| crystal | symmetry | system | lab value | theory | remark | result |
|---|---|---|---|---|---|---|
| Nb<sub>4</sub>W<sub>5</sub>Mo | P4/mmm | -0.8% [100] uniaxial strain | - | PBEsol | - | volume 16.2 Å³/atom |
| BaSr<sub>3</sub>S<sub>4</sub> | P4/mmm | - | - | HSE06 | - | calculated band gap 3.23 eV |
| Sn<sub>3</sub>SeTe<sub>2</sub> | I4/mmm | in the Ge<sub>3</sub>SeTe<sub>2</sub> lattice | - | WC | - | density of states within about 0.2 eV of the Fermi level 0.145 states/eV per atom |
| NiAs-type TiTe | P63/mmc | - | - | r2SCAN | without LO-TO splitting | highest zone-center phonon 243 cm-1 |
| CdHg2ZnTe4 | P-4m2 | - | - | PET-MAD-S 1.6+D3(BJ) (machine-learned potential) | - | formation energy -0.36 eV/atom |
| HfTa<sub>2</sub>Si<sub>2</sub>C<sub>5</sub> | R3m | - | - | PET-OMAD-S (machine-learned potential) | - | volume 12.9 Å³/atom |
| CuZnHgBSe<sub>4</sub> | I-4 | +1% [100] uniaxial strain | - | PBEsol | - | volume 20.6 Å³/atom |
| HgAsP | I212121 | - | - | HSE06 | doubtful: it includes the strain energy of another functional's geometry | formation energy 0.03 eV/atom |
| VPt2SSe5 | P3m1 | - | - | rVV10+SOC | - | density of states within about 0.2 eV of the Fermi level 0.409 states/eV per atom; largest spin moment on one atom 1.469 μB; largest orbital moment on one atom, in size 0.055 μB |
| V<sub>3</sub>Se<sub>2</sub>Te<sub>4</sub> | P3m1 | - | - | r2SCAN+D3(BJ) | - | density 6.172 g/cm³; mean distance to the nearest neighbour 2.636 Å; lattice constant a 3.513 Å; lattice constant c 20.67 Å; mean distance from the V site to its 6 nearest neighbours 2.637 Å |
| Mg<sub>2</sub>Cd<sub>6</sub>S<sub>5</sub>Se<sub>3</sub> | P3m1 | in the Mg<sub>2</sub>Zn<sub>6</sub>S<sub>5</sub>Se<sub>3</sub> lattice | - | HSE06 | - | calculated band gap 2.18 eV |
| Ti<sub>3</sub>Nb<sub>2</sub>C<sub>4</sub> | C2/m | - | - | PET-MAD-S 1.6 (machine-learned potential) | - | formation energy -0.92 eV/atom |
| Co2VSi2 | I4/mmm | - | - | PBEsol | without LO-TO splitting | highest zone-center phonon 590 cm-1 |
| SnZnSSe | P2/m | - | - | AM05 | - | volume 21.4 Å³/atom |
| Mn3PbGe2 | P6/mmm | - | - | SevenNet-0 (machine-learned potential) | without LO-TO splitting | highest zone-center phonon 275 cm-1 |
| B2Se3 | P3121 | - | - | PBEsol | - | volume 21.0 Å³/atom |
| NiO | R-3m | +0.75% [1-100] uniaxial strain | unstrained NiO (NaCl type, rhombohedrally distorted, R-3m): ordered moment 1.8 μB (for Ni) | PBEsol | - | largest spin moment on one atom 1.290 μB; energy relative to the unstrained cell 0.237 meV/atom; uniaxial stress, positive in tension 1.281 GPa |
| CaHgAs | C2/m | - | - | PBEsol | doubtful: the gap is so narrow that the bands may be crossed or inverted | calculated band gap 0.14 eV |
| SrMg<sub>2</sub>Pd | Cmcm | in the SrMg<sub>2</sub>Cu lattice | - | LAK | doubtful: the k-mesh, or the interpolation on it, may be too coarse | density of states within about 0.2 eV of the Fermi level 0.621 states/eV per atom |
| ScYAsSb | R3m | - | - | HISS | - | density of states within about 0.2 eV of the Fermi level 0.087 states/eV per atom |
| Co<sub>2</sub>Ni<sub>2</sub>Cu<sub>3</sub> | Imm2 | - | - | EAM (force field) | - | bulk modulus 155 GPa |
| HfTiSn<sub>4</sub>Al<sub>6</sub> | I-42m | - | - | v2-sregTM | - | calculated band gap 0.00 eV |
| Sc<sub>2</sub>In<sub>2</sub>P<sub>3</sub>F<sub>3</sub> | C2 | +3% [010] uniaxial strain | - | sX-LDA | - | calculated band gap 0.93 eV |
| PtAgCuAl | Pmmm | -1.6% biaxial strain in the (001) plane | - | LDA | - | density of states within about 0.2 eV of the Fermi level 0.348 states/eV per atom; mean Fermi velocity 7.500 10⁵ m/s; energy relative to the unstrained cell 5.884 meV/atom; mean in-plane stress, positive in tension -4.522 GPa |
| TaNi | Pm-3m | - | - | r2SCAN | doubtful: the cell is unstable against strain in DFT | elastic constant C11 202.7 GPa; elastic constant C12 239.7 GPa; elastic constant C44 20.94 GPa |
| TaCu<sub>3</sub>Al | Cmcm | - | - | optB88-vdW | - | density of states within about 0.2 eV of the Fermi level 0.383 states/eV per atom |
| Co<sub>4</sub>NiVS<sub>8</sub> | R3m | - | - | r2SCAN | - | formation energy -0.67 eV/atom |
| InGa3Al2N6 | R3 | -1% biaxial strain in the (11-20) plane | - | HSE06@PBE | - | calculated band gap 3.28 eV |
| Zn2Cd2SSe2Te | Amm2 | - | - | LDA | - | calculated smallest direct gap 0.158 eV |
| TiW<sub>2</sub>CrN<sub>4</sub> | P3m1 | biaxially strained by -2.4% in the (0001) plane | - | PBEsol | - | density of states within about 0.4 eV of the Fermi level 0.474 states/eV per atom; energy relative to the unstrained cell 28.00 meV/atom; mean in-plane stress, positive in tension -20.46 GPa |
| InAl<sub>4</sub>Sb<sub>4</sub>As | I-4 | - | - | RS-DDH | - | calculated band gap 1.56 eV |
| CuSi | Immm | - | - | r2SCAN | - | density of states within about 0.2 eV of the Fermi level 0.242 states/eV per atom; mean Fermi velocity 8.616 10⁵ m/s |